First-principles data

ZnTiO3 (P-1) was studied in r2SCAN, where its elastic tensor component C<sub>24</sub> equals 1.8 GPa, its elastic tensor component C<sub>25</sub> equals -12.4 GPa, its elastic tensor component C<sub>26</sub> equals 15.8 GPa, its elastic tensor component C<sub>34</sub> equals 4.4 GPa, its elastic tensor component C<sub>35</sub> equals -9.3 GPa and its elastic tensor component C<sub>36</sub> equals 6.5 GPa.
Within r2SCAN, Cu3ZnAl2 (Imma) is found to have a calculated band gap of 0.00 eV.
Within r2SCAN, ScZrPt4Ga2 (P-6m2) (remark: metallic, and in good metals electrons carry most of the heat) is found to have a Pugh's ratio B/G of 3.04, a longitudinal sound velocity v<sub>L</sub> of 4.47 km/s, a shear-wave speed c<sub>s</sub> of 2.13 km/s, a v<sub>m</sub> of 2.40 km/s, a Debye temperature θ<sub>D</sub> of 277 K and a lower limit of lattice thermal conductivity of 0.73 W/(m K).
monoclinic K<sub>2</sub>MnCrN<sub>4</sub> (C2) was studied in r2SCAN, where its saturation magnetisation μ_0M_s equals 0.10 T and its spin polarization ratio at the Fermi level equals 29 %.
Within r2SCAN, tetragonal YCrAl<sub>5</sub> (P4/mmm) is found to have an average imaginary part of the interband relative permittivity (800–2500 nm) of 21.
Within r2SCAN, Au3Cd5 (I4/mcm) is found to have a formation energy per atom of -0.21 eV atom⁻¹.
rhombohedral SrPt<sub>2</sub>Al (R-3m) was studied in r2SCAN, where its shear elastic modulus equals 55.0 GPa, its Young's modulus E equals 143 GPa, its lateral contraction ratio ν equals 0.30, its volumetric mass density equals 11 g/cm³, its bulk modulus (K) equals 120 GPa and its universal anisotropy index A^U equals 0.20.
Sr2Pt4AlSi3 (P-4m2) was studied in r2SCAN, where its average Sr Bader charge equals 1.40 e, its average Pt Bader charge equals -1.70 e, its average Al Bader charge equals 1.89 e and its average Si Bader charge equals 0.70 e.